P-6m2 WN(0001) on P-3m1 Ag2BaS2(0001) by r2SCAN+rVV10 with HSE06 band edges (remark: this method failed a lab check: a barrier's change between two metals on one substrate) => n-type SBH 0.625 eV, p-type SBH 1.36 eV
La2 O5 Zr1 (space group Pnma, No. 62) by PBEsol => K0 121 GPa
NbGe2 (10-11) deposited on tetragonal ZrO2 (001) by r2SCAN+rVV10 => shortest nearest-neighbor distance across the interface 2.02 Å, interface dipole barrier -0.126 eV
Pnma Ni2Si(001) on Cmc21 Mg2PN3(100) by r2SCAN+rVV10 => shortest nearest-neighbor distance across the interface 1.86 Å, interface dipole barrier 2.26 eV
HfS2 (0001) with a HfSiO4 (101) overlayer by r2SCAN+rVV10 with HSE06 band edges => valence-band offset (HfSiO4 minus HfS2) 0.0399 eV, conduction-band offset (HfSiO4 minus HfS2) 5.48 eV
GeSb2Te4 (0001) with a CeO2 (111) overlayer by r2SCAN+rVV10 with HSE06 band edges => valence-band offset (CeO2 minus GeSb2Te4) -2.72 eV, conduction-band offset (CeO2 minus GeSb2Te4) 0.531 eV
C2/m BiSe2(10-1) on Fm-3m PbSe(100) by r2SCAN+rVV10 => work of separation per unit area 0.464 J/m², shortest nearest-neighbor distance across the interface 2.97 Å, interface dipole barrier 0.667 eV
TiS2–1L MoTe2 interface by r2SCAN+rVV10 => work of separation without relaxation 0.315 J/m², interlayer spacing at the contact 3.49 Å, contact work function 5.94 eV, vacuum level (VL) shift due to the added sheet -0.857 eV
film of BiW on a-ZrO2 by r2SCAN (remark: a learned potential made the glass) => work function of the metal surface exposed by separating the interface 4.01 eV, ideal work of separation with unrelaxed surfaces 0.213 J/m²
CoSi2 (110) deposited on AlGaN2 (010) [wurtzite (10-10)], fit 4 by r2SCAN+rVV10 (remark: this method failed a lab check: work of separation) => work of separation per unit area 2.40 J/m²
cubic CdS (110) deposited on LaCuOSe (100), fit 2 by r2SCAN+rVV10 => work of separation per unit area 0.634 J/m², shortest nearest-neighbor distance across the interface 2.40 Å, interface dipole barrier 1.02 eV
P-3m1 ZrSe2(0001) on R-3m CaGa2As2(10-14) by r2SCAN+rVV10 with HSE06 band edges => valence-band offset (ZrSe2 minus CaGa2As2) -1.30 eV, conduction-band offset (ZrSe2 minus CaGa2As2) -0.854 eV